DFT results

With r2SCAN meta-GGA, we obtain for the (001) surface of SrCuSn2 [Cmcm] (9.0 Å film) an E_surf of 0.7 J m-2.

Calculations on the (101) face of tetragonal LuAu₄ [I4/m, tetragonal] (10.5 Å slab) with DFT-LDA (remark: doubtful: it includes the strain energy of another functional's geometry) yield an E_surf of 1.7 J m-2.

With HISS+SOC, we obtain for the (010) surface of Pb4S3Se [P21/m] (8.4 Å film) (remark: doubtful: it includes the strain energy of another functional's geometry) an E_surf of 0.1 J m-2.

With PET-MAD-S 1.6 (machine-learned potential), we obtain for the (110) face of tetragonal WPt₂Cu [P4/mmm, tetragonal] (7.8 Å slab) an E_surf of 2.6 J m-2.

With PET-MAD-S 1.6+D3(BJ) (machine-learned potential), we obtain for the (010) face of monoclinic AuGaS₂ [Cc, monoclinic] (8.4 Å slab) an E_surf of 0.5 J m-2.

With HISS, we obtain for the (112̄0) face of trigonal Sn₃Ge₄C [P3m1, trigonal] (10.1 Å slab) (remark: doubtful: it includes the strain energy of another functional's geometry) an E_surf of 0.7 J m-2.

With r2SCAN meta-GGA, we obtain for the (110) face of tetragonal Ru₄FeAl₅ [P4/mmm, tetragonal] (4.2 Å slab) (remark: doubtful) an E_surf of 2.3 J m-2.

With mBEEF, we obtain for the (010) surface of HfZr2TiN2 [Amm2] (15.2 Å film) (remark: doubtful: it includes the strain energy of another functional's geometry) an E_surf of 2.2 J m-2.

With PET-OMat-S (machine-learned potential), we obtain for the (100) face of orthorhombic Zr₂Al₃ [Fdd2, orthorhombic] (11.9 Å slab) an E_surf of 1.7 J m-2.

Calculations on the (112̄0) face of rhombohedral MgZr₃Rh₄ [R3̄m, rhombohedral] (11.4 Å slab) with vdW-DF-cx (remark: doubtful: it includes the strain energy of another functional's geometry) yield an E_surf of 1.9 J m-2.

Calculations on the (100) surface of HfCrN [P4/nmm] (4.6 Å film) with SevenNet-0 (machine-learned potential) yield an E_surf of 2.4 J m-2.

With r2SCAN meta-GGA, we obtain for the (100) face of tetragonal LaPtGa₃ [I4mm, tetragonal] (6.5 Å slab) an E_surf of 1.2 J m-2.